{"formula": "amorphous InGaZnO4", "case": "Ga atom (bonded to 5 O; to 4 O without the defect; 3.34 Å from the defect) at an O vacancy holding two H (charge 0; as two H on metals; the missing O was bonded to 1 Ga and 2 Zn; nearest metals Zn at 1.5 Å, Zn at 2.7 Å, Zn at 2.8 Å, Zn at 3.5 Å and Ga at 3.5 Å)", "xc": "HSE06 on r²SCAN geometries", "remark": "such values missed their lab check; a learned potential made the glass; the structure isn't a minimum in HSE06; includes a lasting rearrangement of the glass", "⁷¹Ga quadrupolar coupling constant C_Q [MHz]": -8.0}
{"formula": "(101) surface of α-cristobalite SiO2 with Si-CH3 groups at a coverage of 4.9 nm⁻²", "case": "surface Si atom (bonded to 3 O, and to Cl of the adsorbate; 2.3 Å below the adsorbate-free surface's top heavy atom) beside reacted Cl2 (split into CH3Cl (with CH3 from the slab, with no bond to the surface) and Cl (on Si)), adsorbate coverage of 0.61 per nm²", "xc": "r²SCAN ΔSCF on r²SCAN+rVV10 geometries", "remark": "its lab check passed, but had no case like this; other products may be lower", "BE(Si 2p3/2) relative to E_vac of the surface prior to adsorption (single-line experimental calibration) [eV]": 107.97, "E_B(Si 2p3/2) − E_B(substrate Si 2p3/2) [eV]": 0.50, "initial-state part of BE(Si 2p3/2) − BE(substrate Si 2p3/2) [eV]": 0.60, "final-state (screening) contribution to the Si 2p3/2 binding energy shift from the substrate line [eV]": -0.10}
{"formula": "clean ruthenium (0001) surface", "case": "reaction SiMe2(nOct)(NMe2) → C12H28NSi* + H* (by C-H scission; SiMe2(nOct)(NMe2) = (dimethylamino)dimethyl(octyl)silane), cell footprint 1.57 nm²", "xc": "r²SCAN+rVV10", "remark": "this method missed its lab check on barriers; crowded by its periodic images", "reaction barrier from the adsorbed state [eV]": 0.30, "energy of the transition state with respect to the separated reactants [eV]": -2.12}
{"formula": "amorphous Si3N4 with 4.3 NH2 and 4.3 NH per nm²", "case": "reaction SiH2I2 → SiH2I* + I*, 1.16 nm² cell, gas at 10 Pa", "xc": "transition-state theory on rev-vdW-DF2//r²SCAN+rVV10", "remark": "this method missed its lab check on sticking probabilities; its edge-sharing tetrahedra may be unusually reactive; one patch of a glass that a learned potential made; the adsorbed molecule has a nearly broken bond; the slab has a lower form; with estimated vibrations", "log10 of the first-order rate constant for reaction of the adsorbed species, in s⁻¹, at 250 °C": 3.1}